Compound, Symmetry, System, Method, Remark, Density of states within about 0.4 eV of the Fermi energy [states/eV per atom]
WRuSi (tungsten ruthenium silicide), #157, "aluminum on the silicon site (3-fold site), substitution level 1/9", r²SCAN+SOC, "doubtful: the average over energy may be far from the value at the Fermi level itself, and can even change the other way", 0.777
Hf2Zr2TiN5, R-3m, "Ta substituting for Zr, 16.7% Ta", DFT (PBE), -, 0.349
Nb4S3Se5, P3m1, -, GFN1-xTB (tight binding), -, 1.039
Pd2Si (palladium silicide), #157, "aluminum on the silicon site (site 2 of 2), substitution level 1/9", DFT (PBE), -, 0.266